{"formula": "Zn4SeS2Te", "sg": "I-4", "case": "+1% biaxial strain in the (100) plane", "xc": "Stillinger-Weber (force field)", "energy relative to the unstrained cell [meV/atom]": 1.593, "mean in-plane stress, positive in tension [GPa]": 1.105}
{"formula": "ordered Hg0.75Zn0.25S0.5Te0.5", "sg": "Pmm2", "case": "+2.4% biaxial strain in the (001) plane", "xc": "LDA", "energy relative to the unstrained cell [meV/atom]": 4.755, "mean in-plane stress, positive in tension [GPa]": 1.144}
{"formula": "AlVO4", "sg": "F-43m", "case": "-2% biaxial strain in the (001) plane", "xc": "LDA", "energy relative to the unstrained cell [meV/atom]": 3.669, "mean in-plane stress, positive in tension [GPa]": -1.430}
{"formula": "ordered Cd0.4Hg0.4Zn0.2Se", "sg": "Cm", "case": "-1.5% biaxial strain in the (001) plane", "xc": "PET-OMAD-S (machine-learned potential)", "energy relative to the unstrained cell [meV/atom]": 2.247, "mean in-plane stress, positive in tension [GPa]": -0.891}
{"formula": "Al2GeTe", "sg": "I-42d", "case": "+1.5% shear strain between [100] and [001]", "xc": "optPBE-vdW", "energy relative to the unstrained cell [meV/atom]": 0.698, "shear stress [GPa]": 0.543}
{"formula": "layered hexagonal MgMoN2", "case": "-1.5% biaxial strain in the (10-10) plane", "xc": "AM05", "energy relative to the unstrained cell [meV/atom]": 7.936, "mean in-plane stress, positive in tension [GPa]": -9.053}
{"formula": "Sc2InN3", "sg": "P-3m1", "case": "-3.6% biaxial strain in the (0001) plane, other dimensions held", "xc": "r2SCAN", "energy relative to the unstrained cell [meV/atom]": 55.84, "mean in-plane stress, positive in tension [GPa]": -22.14}
{"formula": "wurtzite GaN", "sg": "P63mc", "case": "+2.4% uniaxial strain along [1-100], other dimensions held", "xc": "PBEsol", "energy relative to the unstrained cell [meV/atom]": 6.710, "uniaxial stress, positive in tension [GPa]": 7.918}
{"formula": "Ga2Te5", "sg": "I4/m", "case": "+2.4% shear strain between [001] and [110]", "xc": "PET-MAD-S 1.6 (machine-learned potential)", "energy relative to the unstrained cell [meV/atom]": 0.920, "shear stress [GPa]": 0.368}
{"formula": "YNiAuZn", "sg": "R3m", "case": "+2.25% biaxial strain in the (0001) plane", "xc": "SevenNet-l3i5 (machine-learned potential)", "energy relative to the unstrained cell [meV/atom]": 7.562, "mean in-plane stress, positive in tension [GPa]": 2.823}
{"formula": "Ga2Se2Te", "sg": "I41md", "case": "-1% uniaxial strain along [001]", "xc": "PBEsol", "energy relative to the unstrained cell [meV/atom]": 0.326, "uniaxial stress, positive in tension [GPa]": -0.371}
{"formula": "IrSbP", "sg": "P21/c", "case": "-3% biaxial strain in the (001) plane", "xc": "SevenNet-0 (machine-learned potential)", "energy relative to the unstrained cell [meV/atom]": 15.81, "mean in-plane stress, positive in tension [GPa]": -4.412}
{"formula": "HfS", "sg": "I41md", "case": "-3% biaxial strain in the (001) plane, other dimensions held", "xc": "r²SCAN+SOC", "energy relative to the unstrained cell [meV/atom]": 41.31, "mean in-plane stress, positive in tension [GPa]": -13.85}
{"formula": "KAuSe2", "sg": "P4/mbm", "case": "-1% biaxial strain in the (100) plane", "xc": "PBEsol", "energy relative to the unstrained cell [meV/atom]": 1.072, "mean in-plane stress, positive in tension [GPa]": -0.640}
{"formula": "Mg2GeO4", "sg": "Imma", "case": "-1% uniaxial strain along [001]", "xc": "rigid-ion Morse (force field)", "energy relative to the unstrained cell [meV/atom]": 0.421, "uniaxial stress, positive in tension [GPa]": -1.276}
{"formula": "CdGeAsSb", "sg": "Cc", "case": "+2% biaxial strain in the (100) plane", "xc": "GAM", "energy relative to the unstrained cell [meV/atom]": 5.799, "mean in-plane stress, positive in tension [GPa]": 1.573}
{"formula": "tetragonal PtS", "case": "-1% uniaxial strain along [100]", "xc": "PET-OMat-S (machine-learned potential)", "energy relative to the unstrained cell [meV/atom]": 0.733, "uniaxial stress, positive in tension [GPa]": -1.240}
{"formula": "ordered In0.5Ga0.5P0.5As0.5", "sg": "R3m", "case": "-4.5% biaxial strain in the (0001) plane", "xc": "rev-vdW-DF2", "energy relative to the unstrained cell [meV/atom]": 44.84, "mean in-plane stress, positive in tension [GPa]": -6.872}
{"formula": "Ti5In", "sg": "P-62m", "case": "-1% biaxial strain in the (0001) plane", "xc": "SevenNet-l3i5 (machine-learned potential)", "energy relative to the unstrained cell [meV/atom]": 1.172, "mean in-plane stress, positive in tension [GPa]": -1.003}
{"formula": "BaRh2Sn", "sg": "R-3m", "case": "+1.5% uniaxial strain along [0001], other dimensions held", "xc": "PET-OMAD-S (machine-learned potential)", "energy relative to the unstrained cell [meV/atom]": 1.406, "uniaxial stress, positive in tension [GPa]": 1.203}
{"formula": "InAlP2", "sg": "P-4m2", "case": "+1.5% biaxial strain in the (110) plane, other dimensions held", "xc": "LDA", "energy relative to the unstrained cell [meV/atom]": 5.027, "mean in-plane stress, positive in tension [GPa]": 2.521}
{"formula": "PbO2", "sg": "I4/m", "case": "-4.5% uniaxial strain along [110], other dimensions held", "xc": "CHGNet 0.3.0 (machine-learned potential)", "energy relative to the unstrained cell [meV/atom]": 7.193, "uniaxial stress, positive in tension [GPa]": -2.801}
{"formula": "CdSb2", "sg": "I4122", "case": "+1.5% biaxial strain in the (110) plane, other dimensions held", "xc": "r2SCAN", "energy relative to the unstrained cell [meV/atom]": 3.810, "mean in-plane stress, positive in tension [GPa]": 1.216}
{"formula": "AgAlS2", "sg": "P3m1", "case": "-0.5% biaxial strain in the (10-10) plane", "xc": "PET-OMAD-S (machine-learned potential)", "energy relative to the unstrained cell [meV/atom]": 0.460, "mean in-plane stress, positive in tension [GPa]": -0.837}
{"formula": "ordered BaS0.25Se0.75", "sg": "Cmmm", "case": "-1.2% biaxial strain in the (100) plane", "xc": "r2SCAN", "energy relative to the unstrained cell [meV/atom]": 2.529, "mean in-plane stress, positive in tension [GPa]": -0.958}
{"formula": "LN-type ZnSnO3", "case": "+4.5% uniaxial strain along [1-100], other dimensions held", "xc": "rigid-ion Morse (force field)", "energy relative to the unstrained cell [meV/atom]": 19.76, "uniaxial stress, positive in tension [GPa]": 12.15}
{"formula": "ordered Mg0.5Zn0.5Te", "sg": "R3m", "case": "+1.5% biaxial strain in the (0001) plane, other dimensions held", "xc": "PBEsol", "energy relative to the unstrained cell [meV/atom]": 3.392, "mean in-plane stress, positive in tension [GPa]": 1.376}
{"formula": "SiO2", "sg": "P6322", "case": "+1.12% shear strain between [11-20] and [1-100]", "xc": "r²SCAN+D4", "energy relative to the unstrained cell [meV/atom]": -0.499, "shear stress [GPa]": 0.240}
{"formula": "In2Ga3P4Sb", "sg": "R3m", "case": "+1.6% biaxial strain in the (0001) plane", "xc": "r²SCAN+D3(BJ)-ATM", "energy relative to the unstrained cell [meV/atom]": 5.742, "mean in-plane stress, positive in tension [GPa]": 2.347}
{"formula": "pyrochlore Sc2Si2O7", "sg": "Fd-3m", "case": "-3% biaxial strain in the (111) plane, other dimensions held", "xc": "r²SCAN+D3(BJ)-ATM", "energy relative to the unstrained cell [meV/atom]": 35.57, "mean in-plane stress, positive in tension [GPa]": -22.59}
{"formula": "BiSb3S4Te2", "sg": "Cm", "case": "+2% uniaxial strain along [010], other dimensions held", "xc": "rVV10", "energy relative to the unstrained cell [meV/atom]": 2.967, "uniaxial stress, positive in tension [GPa]": 1.633}
{"formula": "CuAlTe2", "sg": "R3m", "case": "+1.5% uniaxial strain along [1-100]", "xc": "HSE06", "energy relative to the unstrained cell [meV/atom]": 1.298, "uniaxial stress, positive in tension [GPa]": 0.989}